Simulation summary

orthorhombic YNi2B6 in Immm was studied in r2SCAN meta-GGA (remark: metallic, and in good metals electrons carry most of the heat), where its bulk over shear modulus equals 1.80, its longitudinal sound speed equals 8.36 km/s, its transverse sound speed equals 4.72 km/s, its mean sound speed equals 5.25 km/s, its Debye temperature equals 753 K and its minimum lattice thermal conductivity equals 2.3 W/(m K). Within r2SCAN meta-GGA, triclinic BaCaAs2O7 in P-1 is found to have a field gradient Vzz (Ba) of 11.8 ×10²¹ V/m², a field gradient's asymmetry (Ba) of 0.84, a quadrupole coupling size (Ba) of 67.1 MHz, a highest NQR line (Ba) of 37.3 MHz, a field gradient Vzz (Ca) of 3.58 ×10²¹ V/m² and a field gradient's asymmetry (Ca) of 0.28. Ba3CuPtO6 in C2/c was studied in r2SCAN meta-GGA, where its energy above hull equals 0.0 meV/atom, its cohesive energy equals 5.00 eV/atom, its density equals 7.37 g/cm³ and its formation energy with spin-orbit coupling equals -2.034 eV/atom. tetragonal Ru4RhGa5 in P4/mmm was studied in r2SCAN meta-GGA, where its elastic constant (C11) equals 335 GPa, its elastic constant (C12) equals 165 GPa, its elastic constant (C13) equals 167 GPa, its elastic constant (C33) equals 342 GPa, its elastic constant (C44) equals 113 GPa and its elastic constant (C66) equals 118 GPa.